{"compound": "CuCo2Ti", "space_group": "#123", "method": "LDA", "density of states N(E) averaged over approximately EF ± 0.4 eV [states/eV per atom]": 0.885, "DOS spin polarization near EF [%]": -34.38, "max. atomic spin moment ms [Bohr magnetons]": 0.369}
{"compound": "Al3RhCoMo", "space_group": "#51", "system": "2:2 superlattice", "method": "PBEsol", "remark": "doubtful: a reported test of magnetic order or of stability may not show what is said of it", "density of states N(E) averaged over approximately EF ± 0.4 eV [states/eV per atom]": 0.562}